Simulation summary

crystal, space group, case, method, calculated bandgap energy [eV], measured
ordered AlP0.6As0.4, Imm2, pressurized to 2 GPa, PBEsol+D3, 1.24, -
Sn5S2Se3, I4/mmm, on the lattice of Pb5S2Se3, HSE06, 0.26, -
VCu3S3Se, R3m, -, HSE06, 1.94, -
MnP-type PtSi, -, -, AM05+SOC, 0.00, "band gap = 0 eV (B31, a metal, no gap)"
γ-MoC, P-6m2, "biaxially strained by +3% in the (10-10) plane, cell otherwise fixed", sX-LDA, 0.00, "unstrained MoC (NaCl type, Fm-3m): band gap = 0 eV (a metal, no gap)"
rock-salt SrO, Fm-3m, biaxially strained by -1.6% in the (001) plane, HSE06, 4.71, unstrained SrO (Fm-3m): band gap = 5.8 eV
Pb3Ge5, Pmm2, fixed Sn3Ge5 cell, HSEsol, 0.00, -
WTeO6, R-3, -, GW (G0W0 from HSE06), 3.94, -